First-principles data

Within r²SCAN, La2Pt5Zn5 [Pmmm] is found to have an a of 4.269 Å, a b of 5.361 Å and a unit-cell edge length c of 9.526 Å. Within r²SCAN, a neutral O vacancy defect in La2OS2 [Ibam] (30 atoms per supercell) (remark: doubtful: the moment doesn't fit the electron count, so bands are partly filled on this k-mesh) is found to have a total magnetic moment per cell of 0.892 μ_B and a highest spin moment of any atom of 0.050 μ_B. A neutral Fe vacancy defect in Sr3FeN3 [P63/m] (28-atom cell, chemical potentials of the pure elements) was studied in WC (remark: doubtful: it includes the strain energy of another functional's geometry), where its formation energy E_f equals 4.48 eV. Within PBEsol, Fe4CoSi [P4/mmm] is found to have a D(E) averaged from about 0.2 eV below to about 0.2 eV above E_F of 0.633 states/eV per atom, a spin polarisation near the Fermi level of 16.85 %, a Voigt–Reuss–Hill shear modulus of 114.2 GPa, an aggregate Young's modulus Y (VRH) of 294.5 GPa, a stiffness matrix element C11 of 328.3 GPa and a stiffness matrix element C12 of 175.0 GPa. Within r²SCAN, a neutral Zn vacancy defect (site 1 of 4) in AgZn7Ga4 [P-3m1] (48 atoms per supercell) is found to have a D(E) averaged from about 0.4 eV below to about 0.4 eV above E_F of 0.305 states/eV per atom. Cu4ICl3 [P-43m] was studied in LDA, where its formation energy from the elements equals -0.44 eV per atom. Within vdW-DF-cx, a neutral Ru vacancy defect in RuPtNi2Al4 [P4mm] (32 atoms per supercell) is found to have a D(E) averaged from about 0.4 eV below to about 0.4 eV above E_F of 0.411 states/eV per atom. Within HSEsol, a CoPtNi3(11-20) slab [R3m] (7.7 Å thick film) is found to have a WF of 4.45 eV. CoNi2Ga6 [P-3m1] was studied in HSE06, where its D(E) averaged from about 0.4 eV below to about 0.4 eV above E_F equals 0.367 states/eV per atom. A 2D sheet of TiSnSe4 [C2/m] (4 monolayers) was studied in HSE12, where its WF equals 6.22 eV. Within r²SCAN, a neutral Mg vacancy defect in MgSe2 [Pnnm] (24 atoms per supercell) (remark: doubtful: the moment doesn't fit the electron count, so bands are partly filled on this k-mesh) is found to have a theoretical largest E_g near the Fermi energy of 1.340 eV and a theoretical energy gap between occupied and unoccupied states of 0.000 eV. As measured, BaZrO3 (cubic, Pm-3m) has a formation enthalpy of -1769 kJ/mol, or -3.6669 eV/atom (298 K). barium zirconate [R-3] was studied in r²SCAN, where its formation energy from the elements equals -3.53 eV per atom. A neutral Al-on-Ti antisite in TiMoAlN [P-3m1] (32 atoms per supercell) was studied in HISS, where its D(E) averaged from about 0.4 eV below to about 0.4 eV above E_F equals 0.432 states/eV per atom. A Ni dopant on a Fe site in Sc2FeCo3 [R-3m] (on 1 of 4 sublattice sites) was studied in PBEsol+DMFT, where its max. long-lived d moment (PM state) equals 1.264 μ_B and its maximum instantaneous local moment of a d shell equals 2.117 μ_B. Within PBEsol+DMFT, a CoPt3Ni2(010) slab [Cmmm] (11.4 Å thick film) is found to have a max. long-lived d moment (PM state) of 1.802 μ_B and a maximum instantaneous local moment of a d shell of 1.988 μ_B. Within WC, a neutral Ag vacancy defect in Heusler ScAg2In (64 atoms per supercell) (remark: doubtful) is found to have a D(E) averaged from about 0.4 eV below to about 0.4 eV above E_F of 0.467 states/eV per atom. Within BEEF-vdW, a Fe3As(0001) slab [P63/mmc] (8.4 Å thick film) (remark: doubtful: it includes the strain energy of another functional's geometry) is found to have a surface energy γ of 1.37 J m-2. Within BEEF-vdW, a thin (010)-oriented layer of Ag5Cu (~8 Å thick ({11-20} of the parent hexagonal lattice)) is found to have a D(E) averaged from about 0.2 eV below to about 0.2 eV above E_F of 0.283 states/eV per atom. Within r²SCAN, a neutral native Ni interstitial in Ni2AgTe3 [P-3m1] (36 atoms per supercell) is found to have a maximum atomic displacement in the host lattice of 0.081 Å. Within PBEsol, a CaLaPTe(11-20) slab [R3m] (10.8 Å thick film) is found to have a theoretical energy band gap of 0.63 eV. A neutral Ca vacancy (11-fold site) in Ca4Ga2Al [R-3m] (28-atom cell) was studied in r²SCAN, where its average outward relaxation of the first-neighbor shell around the defect equals -0.294 Å and its maximum atomic displacement in the host lattice equals 2.168 Å. Within PBEsol+D3(BJ), a S dopant on an O site (4-fold site) in bridgmanite (magnesium metasilicate) [Pnma] (on 1 of 24 sublattice sites) (remark: doubtful: it includes the strain energy of another functional's geometry) is found to have a substitutional energy of 6.14 eV. Within PBEsol, a MoSn5(100) slab [I4/mcm] (10.7 Å thick film) is found to have a WF of 4.44 eV. Within DD-r²SCANH, Sc3IrO6 [R-3] is found to have a theoretical largest E_g near the Fermi energy of 4.439 eV and a theoretical energy gap between occupied and unoccupied states of 4.439 eV.